Computed values

## hexagonal tricobalt nitride
HISS results
remark: doubtful: the cell isn't fully relaxed
density of states within about 0.2 eV of the Fermi level: 0.262 states/eV per atom
spin polarisation near the Fermi level: -35.08 %
largest spin moment on one atom: 2.180 μB

## CaO2 (space group Cmcm)
PBEsol+D3 results
formation energy: -2.2 eV per atom
lab value: CaO2 (I4/mmm): formation enthalpy -157.5 kcal/mol, or -2.277 eV/atom

## kesterite Cu2ZnGeTe4
r2SCAN+D3(BJ) results
formation energy: -0.2 eV per atom

## trigonal ZrSn2O6 (zirconium tin oxide) (space group #162)
PBEsol results
volume: 12 Å³ per atom

## AuS2Br (space group C2221)
r2SCAN+D4 results
remark: doubtful
hole mass (harmonic mean over directions): 1.049 m_e

## MgRuGa (space group Pmmm), +0.8% biaxial strain in the (100) plane
PBEsol results
computed band gap: 0.0 eV

## orthorhombic Al4PAsSb2 (space group #38)
SevenNet-0 (machine-learned potential) results
shear modulus (Hill average): 22.58 GPa
Young's modulus (Hill average): 60.35 GPa
highest zone-centre vibration of the computed cell: 350.6 cm⁻¹
Poisson's ratio (Hill average): 0.336
Vickers hardness (empirical estimate): 3.410 GPa
longitudinal speed of sound in a polycrystal: 4.969 km/s

## tetragonal K2LiIrCl6 (potassium lithium iridium chloride) (space group #87), keeping the Rb2LiIrCl6 lattice
HSE06 results
computed smallest direct gap: 3.127 eV

## rhombohedral CdPb2Zn2Se5 (cadmium lead zinc selenide) (space group #160)
HSE06 results
formation energy: -0.6 eV per atom

## orthorhombic LaSc2InN4 (lanthanum scandium indium nitride) (space group #47), keeping the YSc2InN4 lattice
PBEsol results
density of states within about 0.2 eV of the Fermi level: 0.133 states/eV per atom

## In8P4As3Sb (space group P3m1)
PBEsol results
shear modulus (Hill average): 26.38 GPa
Young's modulus (Hill average): 68.73 GPa
elastic constant C11: 95.30 GPa
elastic constant C12: 43.68 GPa
elastic constant C13: 32.65 GPa
elastic constant C33: 113.8 GPa

## cubic Ag8BC3 (space group #221)
PBEsol results
density of states within about 0.4 eV of the Fermi level: 0.504 states/eV per atom
highest zone-centre vibration of the computed cell: 312.8 cm⁻¹